Q: What does r2SCAN+rVV10 shifted to the HSE06 gap give for BaPt(CN)4·4H2O in #15?
A: The refractive index at long wavelengths is 1.88, the electronic permittivity is 3.53, the birefringence at long wavelengths is 0.215, the birefringence at 589 nm is 2.102, the onset of direct absorption at 1 per μm is 2.02 eV and the theoretical onset above band gap is 0.00 eV.
As measured, BaPt(CN)4·4H2O (C2/c) has a refractive index of 1.6704 (monoclinic, yellow, at 589.6 nm).

Q: What does r2SCAN give for Al1 Nb1 in #65?
A: The bulk modulus is 154 GPa.

Task: estimate the r2SCAN result for Bi1 In1 O2 in #194.
Answer: interband ε2 (3 eV) 3.4 and interband ε2 (5 eV) 3.6

Q: What does r2SCAN give for Cd1 Cs1 F5 Tl2 in #71?
A: The hole mass (along c) is 0.87 m_e, the hole mass (along b) is 1.4 m_e and the hole mass (along a) is 3.9 m_e.

Q: What does r2SCAN give for Y3Rh4Ge4 in Immm?
A: The mean Bader charge (Y) is 1.79 e, the mean Bader charge (Rh) is -0.98 e and the mean Bader charge (Ge) is -0.36 e.

Task: estimate the r2SCAN+rVV10 result for In4 S8 Sb1 in #8.
Answer: magnetisation 0.035 T

Task: estimate the r2SCAN result for Ca3 Mg9 Pd2 in #71.
Answer: plasma frequency 4.86 eV, rms Fermi velocity 6.40 ×10⁵ m/s, resistivity times mean free path 14.3 ×10⁻¹⁶ Ω m², lowest plasma frequency 4.78 eV, highest plasma frequency 5.01 eV and resistivity times mean free path along best axis 13.3 ×10⁻¹⁶ Ω m²

Q: What does r2SCAN+U give for Am1 Mn1 O3 in #62?
A: The plasma frequency is 0.49 eV, the rms Fermi velocity is 1.28 ×10⁵ m/s, the resistivity times mean free path is 292 ×10⁻¹⁶ Ω m², the lowest plasma frequency is 0.33 eV, the highest plasma frequency is 0.70 eV and the resistivity times mean free path along best axis is 166 ×10⁻¹⁶ Ω m².

Q: What does HSE06 give for Li2HgS2 in C2/m?
A: The theoretical band gap is 3.43 eV.

Q: What does r2SCAN give for Pt2AgB in R-3m?
A: The mean interband ε2 from 800 to 2500 nm is 29.

Q: What does r2SCAN give for Mn1 Pu1 Ru1 Si2 in #119?
A: The field gradient Vzz (Mn) is 1.31 ×10²¹ V/m², the field gradient's asymmetry (Mn) is 0.58, the quadrupole coupling size (Mn) is 10.5 MHz, the highest NQR line (Mn) is 2.97 MHz, the field gradient Vzz (Ru) is 2.21 ×10²¹ V/m² and the field gradient's asymmetry (Ru) is 0.14.

Q: What does r2SCAN+rVV10 give for Ba1 Cu1 La1 Te3 in #62?
A: The energy above hull is 0.0 meV/atom, the cohesive energy is 4.54 eV/atom, the density is 6.03 g/cm³ and the formation energy with spin-orbit coupling is -1.521 eV/atom.

Task: estimate the r2SCAN result for Zr3Pd2PtGa3 in P-6.
Answer: resistivity times mean free path along worst axis 74.3 ×10⁻¹⁶ Ω m²

Q: What does r2SCAN+rVV10 give for Se1 Si3 Te4 Y8 in #166 (remark: metallic, and in good metals electrons carry most of the heat)?
A: The bulk over shear modulus is 1.53, the longitudinal sound speed is 4.92 km/s, the transverse sound speed is 2.91 km/s, the mean sound speed is 3.22 km/s, the Debye temperature is 320 K and the minimum lattice thermal conductivity is 0.66 W/(m K).

Task: estimate the r2SCAN result for Mg2 Ni1 Sn1 in #194.
Answer: mean interband ε2 from 800 to 2500 nm 16

Task: estimate the r2SCAN+rVV10 result for Br5 Cd1 In1 Sn1 in #15.
Answer: energy of formation -0.81 eV per atom

Q: What does r2SCAN give for Sr2Pd2Pt in Immm?
A: The absorption of a small sphere in water (400 to 700 nm) is 16 μm²/μm³ and the absorption of a small sphere in water (700 to 1350 nm) is 7.0 μm²/μm³.

Task: estimate the r2SCAN result for Ca1 Sr2 Zn6 in #191.
Answer: mean Bader charge (Sr) 1.34 e, mean Bader charge (Ca) 1.40 e and mean Bader charge (Zn) -0.68 e

Q: What does r2SCAN give for Gd2Zn(SO4)2(TeO3)2 in P-1?
A: The effective density of valence states at 300 K is 3.4e+20 per cm³, the distance to the next valence band of its spin is 0.33 eV and the distance to the valence top of the other spin is 0.02 eV.

Q: What does r2SCAN give for Zr2CuAl in P4/mmm?
A: The states at the Fermi level per eV per atom of its element (Zr 4d) is 0.87, the states at the Fermi level per eV per atom of its element (Cu 3d) is 0.10 and the states at the Fermi level per eV per atom of its element (Al 3p) is 0.12.

Q: What does r2SCAN give for B5 Ca3 Cl1 H2 Na2 O18 S2 in #15?
A: The hole mass (along b) is 16 m_e.

Q: What does r2SCAN+U+rVV10 shifted to the HSE06 gap give for Br3 Rb1 V1 in #185?
A: The refractive index at long wavelengths is 1.83, the electronic permittivity is 3.34, the refractive index at 589 nm is 1.86, the birefringence at long wavelengths is 0.043, the birefringence at 589 nm is 0.049 and the Abbe number is 33.

Task: estimate the r2SCAN result for Ga1 Ni1 S7 Sm3 in #173.
Answer: volume 21.2 Å³ per atom

Task: estimate the r2SCAN shifted to the HSE06 gap result for F22 Sr5 Zr3 in #18.
Answer: refractive index at long wavelengths 1.54, electronic permittivity 2.36, refractive index at 589 nm 1.54, birefringence at long wavelengths 0.030, birefringence at 589 nm 0.031 and Abbe number 91